{"compound": "hafnium zirconium oxide (HfZrO4)", "space_group": "No. 7", "system": "C_{O}-Ti_{Hf}, polar orthorhombic phase, alternating Hf/Zr (001) layers, charge state +2, O site coordinated by 2 Hf (2.04–2.13 Å) and 1 Zr (2.17 Å)", "method": "r2SCAN", "Bader charge of one O atom 3.0 Å from the defect center [e]": -1.32, "Bader charge of one O atom 3.1 Å from the defect center [e]": -1.32, "Bader charge of one Zr atom 3.2 Å from the defect center [e]": 2.68, "average Bader charge of 3 O atoms 3.2 Å from the defect center [e]": -1.32, "Bader charge of one O atom 3.4 Å from the defect center [e]": -1.34, "average Bader charge of 2 O atoms 3.5 Å from the defect center [e]": -1.33}
{"compound": "baddeleyite (ZrO2)", "system": "Cl_{O}-Ge_{Zr}, q = -1, 3-fold coordinated O site, host O–Zr bond lengths 2.05–2.16 Å", "method": "r2SCAN", "Bader charge of one O atom 4.9 Å from the defect center [e]": -1.30, "Bader charge of one O atom 5.0 Å from the defect center [e]": -1.30}
{"compound": "clean monoclinic HfO2(001) surface", "system": "surface O atom (bonded to 3 Hf; 2.7 Å below the adsorbate-free surface's top heavy atom) beside intact adsorbed SiMe3(NMe2), adsorbed at an areal density of 0.95/nm²", "method": "r²SCAN on r²SCAN+rVV10 geometries", "remark": "the surface is metastable, as it has a lower form; a bond of the surface opens", "Bader effective charge of oxygen in the ground state [e]": -1.31, "final-state Bader charge of O, including the core-hole charge [e]": -0.79}
{"compound": "(101) face of alpha-cristobalite SiO2 carrying 4.9 hydroxyls per square nanometre as single silanols", "system": "O atom (in C4H10AlO3; bonded to O and C) of the adsorbed product of the step O-AlEt2* + O3 → O-AlEt(OOOEt)* (earlier: AlEt3 monomer binds at O-H and loses Et as C2H6), adsorbed at an areal density of 0.61/nm²", "method": "r²SCAN on r²SCAN+rVV10 geometries", "remark": "the product may have lower forms", "Bader effective charge of oxygen in the ground state [e]": -0.56, "final-state Bader charge of O, including the core-hole charge [e]": -0.31, "Bader electrons gained by the adsorbate upon core-hole creation (overestimates the charge transfer)": 0.10}
{"compound": "bare α-Al2O3(0001)", "system": "O atom (bonded to C, and to Al of the surface; O-C 1.24 Å, O-surface Al 1.95 Å) of intact adsorbed dicobalt hexacarbonyl tert-butylacetylene, coverage 0.73 per nm²", "method": "r²SCAN on r²SCAN+rVV10 geometries", "remark": "a bond of the surface opens; less sure, as electrons probably drifted into a level that the hole pulls down", "final-state Bader charge of O, including the core-hole charge [e]": -0.77, "Bader electrons gained by the adsorbate upon core-hole creation (overestimates the charge transfer)": 0.22}
{"compound": "hydroxylated (0001) surface of hexagonal La2O3 with 10.0 OH groups per nm²", "system": "surface O atom (bonded to H and 2 La, and to Al of the adsorbate; donating an H bond to O; 0.2 Å above the adsorbate-free surface's top heavy atom) beside the adsorbed product of the step O-H* + AlMe2Cl → O-AlMeCl* + CH4, adsorbed at an areal density of 0.83/nm²", "method": "r²SCAN on r²SCAN+rVV10 geometries", "remark": "one of several forms of this termination; the surface is metastable, as it has a lower form; the product may have lower forms; a little less sure, as it converged slowly", "final-state Bader charge of O, including the core-hole charge [e]": -0.94}
{"compound": "β-Ga2O3", "space_group": "C2/m", "system": "Al on Ga's site next to Ca on Ga's site, charge -1, on the Ga site with 6 O at 1.94 to 2.07 Å, atom: O with 1 Ga at 1.80 Å, 1 Al at 1.82 Å and 1 Ca at 2.21 Å, 1.8 Å from the defect", "method": "r2SCAN", "ground-state partial charge on oxygen from Bader analysis [e]": -1.44, "defect-induced change in the Bader charge on oxygen [e]": -0.14}
{"compound": "hydroxylated wurtzite ZnO(10-10) bearing terminal OH, bridging OH and H2O at 3.0, 3.0 and 3.0 per nm² respectively", "system": "O atom (in C5HF6O2; bonded to C, and to Zn of the surface) of reacted hexafluoroacetylacetone (enol) (split into C5HF6O2 (on Zn) and H (on O)), adsorbed at an areal density of 0.75/nm²", "method": "r²SCAN on r²SCAN+rVV10 geometries", "remark": "other products may be lower", "Bader effective charge of oxygen in the ground state [e]": -1.20, "final-state Bader charge of O, including the core-hole charge [e]": -0.73, "Bader electrons gained by the adsorbate upon core-hole creation (overestimates the charge transfer)": 0.15}